crystal	symmetry	case	theory	energy relative to the NiAs type structure [meV/atom]
vanadium phosphide	#194	wurtzite-type initial configuration	PET-MAD-S 1.6 (machine-learned potential)	357.3
wurtzite magnesium selenide	-	-	DFT (PBEsol)	35.58